crystal	case	theory	length of the S–Cu bond at the defect center in a supercell of 64 lattice sites with single-k-point sampling [Å]	total spin moment m_spin [μB]
ZB gallium arsenide	Cu_{Ga}-S_{As} pair, charge -1, C3v symmetry	r²SCAN	2.348	0